First-principles data

*Rh(CH2CHCH2)(CO)2 + *O → *Rh(CH2CHCH2)(CO) + *CO2 on Rh(211) was studied in optB88-vdW//rev-vdW-DF2 (remark: this method puts whole depositions too far uphill), where its reaction energy (each species adsorbed separately) equals 0.32 eV. Sn(tBu)(NMe2)3 adsorbed on α-cristobalite SiO2(101) with 4.9 single silanols per nm² (adsorbed without dissociation, 0.61/nm²) was studied in rev-vdW-DF2//r²SCAN+rVV10 (remark: the same calculation in r2SCAN+rVV10 missed its lab check), where its adsorption energy (negative if bound) equals -1.24 eV. Pb(C2H7NO)(H2O)4²⁺ (aq) (distorted pentagonal pyramidal, singlet, ligand bound by 1 alcohol OH and 1 amine N, protonated at coordinated alcohol O; ligand, in any protonation state: ethanolamine) was studied in ωB97M-V/SMD//B3LYP-D4 with no outer waters, where its HOMO energy equals -10.248 eV, its LUMO energy (may be a diffuse state) equals 0.543 eV, its continuum solvation energy equals -850.3 kJ/mol and its dipole moment (about the center of mass) equals 3.39 D. Within CCSD(T)//ωB97X-D3(BJ), the gas-phase dissociative electron attachment e⁻ + AlH3(NCMe) → AlH2(NCMe) + H⁻ (NCMe: acetonitrile) (remark: not checked against measurements) is found to have a thermochemical threshold energy at 0 K of 2.76 eV. Within r2SCAN meta-GGA, a Zn atom (bonded to 4 O; to 5 O without the defect; 2.49 Å from the defect) at an O vacancy holding one H (charge -1; as H on metal; the missing O was bonded to 1 In, 1 Ga and 2 Zn; nearest metals Ga at 1.7 Å, Zn at 1.9 Å, In at 2.4 Å, Zn at 2.5 Å and Ga at 3.5 Å) in a-InGaZnO4 (cooling rate 3 K/ps) (remark: not checked against measurements; a learned potential made the glass; it may ionize in a larger cell; metals trap two of the electrons, and in HSE06 such forms are almost never as stable as charge +1; without the cell's charged background, about 0.2 eV higher per unit of positive charge; with the core hole its sign may differ) is found to have an initial-state Zn 1s binding-energy shift (relative to its element's mean in the defect-free film) of 0.14 eV and an initial-state Zn 1s binding-energy shift (relative to the same atom without the defect) of 0.29 eV. The reaction [C2F3O2]* + Ru(tmm)(CO)3 → [C2F3O2]Ru(tmm)(CO)2* + CO (Ru(tmm)(CO)3 = tricarbonyl(trimethylenemethane)ruthenium) at a full inhibitor layer of CF3COOH (bound by CF3COOH → C2O2F3* + ½ H2; 6.1 per nm²), less one molecule per cell, on bare Cu(111) (1.48 nm² cell) was studied in r²SCAN+rVV10 (remark: not checked against measurements), where its reaction energy (from the separated reactants to the adsorbed products) equals 1.54 eV and its reaction energy (from the separated reactants to the separated products) equals 1.56 eV. The etch step (*Ge)2(*GeH)SiF + HF(g) → (*Ge)(*GeH)SiF2 + *GeH (HF breaking the Si-Ge back bond; Ge in place of three of the site's Si neighbours) on Si(100)-(2×1), with one H on each dimer atom (1.18 nm² cell) was studied in rev-vdW-DF2//r²SCAN+rVV10 (remark: r2SCAN+rVV10 missed its lab check on barriers), where its activation barrier (from the adsorbed state) equals 1.42 eV, its transition-state energy (relative to the separated reactants) equals 1.09 eV and its reverse barrier equals 1.72 eV. a free pair of neutral ruthenium and cadmium atoms (vs. E_cm, classical scattering on the repulsive part of V(r), lowest state found) was studied in scalar-relativistic MP2 (remark: not checked against measurements), where its momentum-transfer cross section (at 100 eV) equals 5.07 Å², its momentum-transfer cross section (at 300 eV) equals 3.24 Å², its momentum-transfer cross section (at 1000 eV) equals 1.85 Å² and its momentum-transfer cross section (at 3000 eV) equals 1.02 Å². The etch step *Al + *OH + HCl(g) + H2O(g) → *Al-Cl + H2O(g) + H2O(g) (HCl turning OH into H2O, with H2O as the proton's relay) on amorphous Al2O3 surface bearing 7.2 OH per square nanometre (surface unit cell of 1.11 nm²) was studied in HSE06-D3(BJ)//r²SCAN+rVV10 (remark: not checked against measurements; one patch of a glass that a learned potential made; other bonds change too; the surface is metastable, as it has a lower form), where its reaction energy (from the separated reactants to the separated products) equals -0.54 eV, its reaction energy (from the separated reactants to the adsorbed products, before desorption) equals -1.65 eV and its desorption energy of both gaseous products equals 1.12 eV. Cl substituting for Sc at the coincidence interface of Al3Sc(111) with N-terminated TiN(111) (areal solute density 1/0.87 nm⁻², commensurate 1:4 surface cells, θ = 0°, ε(TiN) = -3.4%, -3.4%) was studied in RPBE (remark: the same calculation in r2SCAN missed its lab check; an idealized interface, with no sites tried inside the TiN; the conductor would break within itself first), where its Rice-Wang change in the work of separation per solute atom (negative if embrittling) (solute on the Al3Sc fracture surface) equals -1.87 eV. Within HSE06 hybrid DFT, Cl_N in hexagonal BN (remark: a charge may not be stable) is found to have a zero phonon line (electron capture at charge +1) of 3.32 eV, a relaxation energy (electron capture at charge +1) of 1.57 eV, a mean phonon energy (electron capture at charge +1) of 60 meV, a lower bound on the Huang Rhys factor (electron capture at charge +1) of 26.1, a classical barrier to nonradiative capture (electron capture at charge +1) of 0.49 eV and an emission peak if radiative (electron capture at charge +1) of 1.75 eV. the gas-phase reaction ZnH2 + H2O → ZnH(OH) + H2 was studied in CCSD(T)//PBE0-D3(BJ) (remark: not checked against measurements; the barrier from the reactants' complex may be much higher), where its activation enthalpy at 298 K (one step, from separated reactants) equals 65.0 kJ/mol.